Computed values

Formula, Symmetry, System, Functional, Remark, Result, measured
Sc₃CoAl₃Ge₂, No. 189, -, LDA, doubtful: it includes the strain energy of another functional's geometry, heat of formation -0.80 eV/atom, -
Y₂SiSe, No. 123, -, HISS+SOC, -, "near-Fermi-level density of states (DOS, window half-width ≈ 0.2 eV) 0.135 states/eV per atom", -
α-quartz GeO2, P3121, -, PBEsol, -, heat of formation -1.66 eV/atom, formation enthalpy = -132.6 kcal/mol (hexagonal)
3R-tungsten disulfide, No. 160, uniaxial strain ε = +1.2% along [112̄0], LDA, -, calculated energy band gap 0.75 eV, "unstrained WS2 (3R, R3m): optical gap = 2.07 eV"